According to PBEsol, HfPdCuIn (F-43m, No. 216) (+3% equibiaxial strain in (110)) has an atomic volume of 17 Å3/atom.
According to r2SCAN, SrV2O6 (C2/m, No. 12) (ε_biax = +2.4% in the (010) plane, all other strains zero) (remark: doubtful: two programs disagree under PBEsol) has a shortest Sr nearest-neighbour distance of 2.460 Å.
At the r2SCAN+D3(BJ) level, trigonal BaSi2 (P-3m1) (at 2 GPa) shows an electronic DOS in a window of about ±0.2 eV centered on the Fermi energy of 0.326 states/eV per atom.
According to r2SCAN+D3(BJ)-ATM, LaSeBr (P4/nmm, No. 129) has a ΔH_f of -2.3 eV per atom.
According to PET-OMAD-S (machine-learned potential), LaZnGa3 (I4mm, No. 107) (remark: without LO-TO splitting) has an ω_max(Γ) of 237 1/cm.
According to PBEsol, Ga3AlAsSb3 (P3m1) (-2% uniaxial strain along [11-20]) has an atomic volume of 27 Å3/atom.
At the PET-MAD-S 1.6 (machine-learned potential) level, Mg2SrBr6 (P-62m, No. 189) shows an atomic volume of 27 Å3/atom.
According to r2SCAN+rVV10+SOC, 2H-TaTe2 (P63/mmc, No. 194) has an electronic DOS in a window of about ±0.2 eV centered on the Fermi energy of 0.782 states/eV per atom.
At the PBEsol level, Rb2Na2MgZn3As4 (Fmm2) shows an atomic volume of 25 Å3/atom.
At the r2SCAN level, In6WO12 (R-3, No. 148) (uniaxially strained by -3.6% along [0001]) (remark: without LO-TO splitting) shows an ω_max(Γ) of 848 1/cm.
At the PET-MAD-S 1.6 (machine-learned potential) level, YTiSb (P4/nmm, No. 129) shows a G_H of 40.94 GPa, a Young's modulus E in the Hill approximation of 104.3 GPa, a C11 of 106.5 GPa, a C12 of 70.53 GPa, a C13 of 48.12 GPa and a C33 of 146.0 GPa.
At the PBEsol+DMFT level, AgCuAsO4 (I-4, No. 82) (shear strain of +3% between the [100] and [001] directions) shows a largest lasting magnetic moment of any d shell in the paramagnetic regime of 0.888 Bohr magnetons and a maximum equal-time d-shell moment of 0.961 Bohr magnetons.